LDA gives ZrMoN$_2$ (P$\bar{3}$m1) (remark: doubtful: it includes the strain energy of another functional's geometry) a formation energy of -1.26 eV per atom.
PBE gives NaLiVO$_2$ (Pm) a formation energy of -1.71 eV per atom.
PBE gives ordered Ta$_{1.6}$Nb$_{0.4}$C (C2/m) (remark: doubtful: it includes the strain energy of another functional's geometry) a formation energy of -0.64 eV per atom.
PBEsol predicts that ordered BaZr$_{0.5}$Ti$_{0.5}$O$_3$ (Fm$\bar{3}$m) (remark: doubtful: it includes the strain energy of another functional's geometry) has a formation energy of -3.30 eV per atom.
PBEsol predicts that LiSbS2 (P-3m1) has a formation energy of -0.67 eV per atom.
PBE predicts that Mg$_2$PBr (P$\bar{6}$m2) (remark: doubtful: it includes the strain energy of another functional's geometry) has a formation energy of -0.22 eV per atom.
PBEsol predicts that VW$_3$Ge$_4$Si$_4$ (Imm2) has a formation energy of -0.25 eV per atom.
PBE+U predicts that Mn3Fe2TiO8 (C2/m) has a formation energy of -2.18 eV per atom.
PBEsol gives Nb$_2$CN (P3m1) a formation energy of -0.97 eV per atom.
r2SCAN gives ordered CuAl$_{0.5}$Ga$_{0.5}$O$_2$ (P$\bar{3}$m1) a formation energy of -1.89 eV per atom.
PBEsol predicts that Mg$_2$MnVO$_6$ (P4/mmm) (remark: doubtful: it includes the strain energy of another functional's geometry) has a formation energy of -2.15 eV per atom.
PBE gives GaAlNSb (P3m1) a formation energy of -0.03 eV per atom.
PBE+U predicts that Cs4SrCo3F12 (P1) has a formation energy of -2.92 eV per atom.
PBE+D3 predicts that SnO$_2$ (P6$_2$22) has a formation energy of -1.04 eV per atom. Experimentally, SnO2 (P42/mnm) has a formation enthalpy of -579 kJ/mol, or -2 eV/atom (298 K).
PET-OMat-S (machine-learned potential) gives Zn$_7$S$_4$Se$_3$ (R3m) a formation energy of -0.76 eV per atom.
PBE gives Y$_2$Ag$_5$Al (R$\bar{3}$m) a formation energy of -0.29 eV per atom.
LDA gives Mg2Zn2S3Se (P3m1) a formation energy of -1.08 eV per atom.
PBEsol predicts that Zr$_3$SiO$_8$ (R$\bar{3}$m) has a formation energy of -3.16 eV per atom.
optB88-vdW predicts that ordered Mo$_{0.75}$W$_{0.25}$S$_2$ (Imm2) has a formation energy of -1.06 eV per atom.
PBE gives CoSi (Fm$\bar{3}$m) (remark: doubtful) a formation energy of 0.09 eV per atom. In the lab, CoSi (FeSi type, P213) shows a formation enthalpy of -24 kcal/mol.
LDA gives PtNiGe (P6$_3$/mmc) (remark: doubtful: it includes the strain energy of another functional's geometry) a formation energy of -0.30 eV per atom.
MACE-MPA-0 (machine-learned potential) predicts that CoAl4 (I4/m) has a formation energy of -0.18 eV per atom. Experimentally, CoAl4 (γ) has a formation enthalpy of -161 kJ/mol.
PBE gives ordered Ag$_3$Zn$_{0.5}$Mg$_{0.5}$ (P4/mmm) a formation energy of -0.10 eV per atom.
rev-vdW-DF2 predicts that MoReS$_4$ (P$\bar{3}$m1) (remark: doubtful: it includes the strain energy of another functional's geometry) has a formation energy of -0.78 eV per atom.